Calculated properties

[r²SCAN] HfZr₂Ir₂CuAl₃ in Amm2, No. 38, Ir-193 Mossbauer data: quadrupole splitting (QS) at the Ir site = 6.64 mm/s, iridium electric field gradient (Vzz) = 43.1 ×10²¹ V/m², Ir quadrupolar asymmetry parameter ηQ = 0.04
[r2SCAN + spin-orbit coupling] Ca₂AlRuO₆ in P4/mmm, No. 123: orbital moment per Ru atom (M ∥ c) = -0.014 μ_B, orbital moment of Ru for a-axis magnetisation = -0.018 μ_B